regular Si-Si bond with added H and OH near the interface of Si4O5N2 on Si(001), 1.0 angstroms inside the silicon from interface 1
functional: HISS
remark: one site in one model; a lower structure may be missing; not checked against measurements
passivation reaction energy (negative if exothermic) exchanging atoms with H2 molecules and O2 molecules (Fermi level at mid-gap of Si): -3.51 eV
passivation reaction energy (negative if exothermic) from H2O (Fermi level at mid-gap of Si): -0.75 eV